{"compound": "NH2/NH-terminated β-Si3N4(0001) (6.0 and 6.0 nm⁻², respectively)", "system": "reaction N-AlEt2* + NH3 + NH3 → N-AlEt(NH2)* + C2H6 + NH3 (co-reactant's ligand exchange; following N-H* + AlEt3 → N-AlEt2* + C2H6; the grafted Al is bonded to one N and two NH2 of the surface), slab area 1.50 nm² per cell", "method": "HSE06-D3(BJ)//r²SCAN+rVV10", "remark": "not checked against measurements; includes a rearrangement of the surface; other bonds change too", "co-adsorption energy of both molecules before reaction (negative if bound) [eV]": -1.24}